Computed values

PBEsol gives Ru_{Fe} (6-fold site) in Fe3O4 (I4_1/amd, no. 141) (1-in-12 replacement) a density of states within about 0.4 eV of the Fermi level of 0.952 states/eV per atom, a spin polarisation near the Fermi level of -33.93 %, a net spin moment of the cell of 45.77 μB and a largest spin moment on one atom of 3.683 μB.
r2SCAN gives a NbSrNO2(100) slab (I4cm, no. 108) (8.3 Å thick) an electron affinity of 2.84 eV.
PBEsol predicts that Al2In2NAs3 (P-4m2, no. 115) has a volume of 22.0 Å³/atom.
PBEsol predicts that Ag_{Sn} in hexagonal SnTi3 (x_Ag = 16.7%) (remark: doubtful: the average over energy may be far from the value at the Fermi level itself, and can even change the other way) has a density of states within about 0.4 eV of the Fermi level of 1.199 states/eV per atom.
r2SCAN gives V_{B}^0 in KBO2 (R-3c, no. 167) (48-site supercell) a net spin moment of the cell of 1 μB and a largest spin moment on one atom of 0.395 μB.
r²SCAN+D3(BJ)-ATM gives a VMgN2(11-20) slab (R-3m, no. 166) (7.2 Å thick) a net magnetic moment of 0.13 μB/atom.
HISS predicts that a slab cut parallel to the (11-20) plane of CuKCl2 (slab thickness of about 10 Å, indexed in the ordered cell, K atoms nearest the surface replaced with Cs) has an ionization energy of 6.62 eV.
PBEsol predicts that a MoSi2-type Al2Os(001) slab (4.1 Å thick) (remark: doubtful) has a work function of 3.53 eV.
LDA gives a CoSi(100) slab (Pnma, no. 62) (10.6 Å thick) a density of states within about 0.2 eV of the Fermi level of 0.858 states/eV per atom, a spin polarisation near the Fermi level of -10.77 % and a largest spin moment on one atom of 0.561 μB.
HSE12s gives a MoZrGe(001) slab (Pnma, no. 62) (12.4 Å thick) a computed band gap of 0.00 eV.
HSE06 gives a (100) film of CsAgBr2 (about 10 Å thick, with Au for the outermost Ag) a computed band gap of 3.47 eV.
r2SCAN predicts that As_{Al}^0 (next to 6 As) in ordered AlP0.5As0.5 (R-3m, no. 166) (32-atom cell, chemical potentials of the pure elements) has a formation energy of 1.06 eV.
PBEsol gives a neutral S vacancy (site 2 of 4) in Mg3Pb4S7 (R-3m) (42-atom cell) a density of states within about 0.4 eV of the Fermi level of 0.078 states/eV per atom.
HSE06 gives CoRh2Mo (Pmm2, no. 25) a net magnetic moment of 0.37 μB/atom.
PET-OMat-S (machine-learned potential) gives Cu3Si2 (R-3m, no. 166) a shear modulus (Hill average) of 36.79 GPa, a Young's modulus (Hill average) of 100.4 GPa, an elastic constant C11 of 152.1 GPa, an elastic constant C12 of 105.0 GPa, an elastic constant C13 of 97.48 GPa and an elastic constant C33 of 223.5 GPa.
rev-vdW-DF2 gives ordered MoSe0.75Te1.25 (Pm, no. 6) a formation energy of -0.39 eV/atom.
PBEsol predicts that a slab cut parallel to the (110) plane of InZnPt (roughly 11 Å in thickness, outermost In sites occupied by Sn) has a density of states within about 0.2 eV of the Fermi level of 0.418 states/eV per atom.
HSE06+D3(BJ) gives Pt2Zr2S6TeSe (Cm, no. 8) a computed band gap of 0.73 eV.
HSE06 predicts that Ta2BaSe6 (C2/m, no. 12) has a density of 5.824 g/cm³, a mean distance to the nearest neighbour of 2.531 Å, a lattice constant a of 12.44 Å, a lattice constant b of 4.934 Å, a lattice constant c of 9.803 Å and a β of the conventional cell of 112.8 °.
r2SCAN predicts that MoNb2TaAs4 (P1, no. 1) has a mean distance from Ta to its 6 nearest neighbours of 2.612 Å.
mBEEF predicts that V_{As}^0 (site 2 of 4) in Al2Ga6As7Sb (Pmm2, no. 25) (32-atom cell, chemical potentials of the pure elements) (remark: doubtful: it includes the strain energy of another functional's geometry) has a formation energy of 4.22 eV.
MACE-MPA-0 (machine-learned potential) predicts that a Mo3Ti2Si3(100) slab (Ibam, no. 72) (9.6 Å thick) has a surface energy of 2.52 J/m2.
r2SCAN gives Zn2SrRb2Se2S2 (Cm, no. 8) (remark: doubtful) a hole mass (harmonic mean over directions) of 0.946 m_e.
optB86b-vdW gives Cd substituting for W (14-fold site) in W (Pm-3n) (1 in 32) (remark: doubtful: it includes the strain energy of another functional's geometry) a substitution energy of 2.70 eV.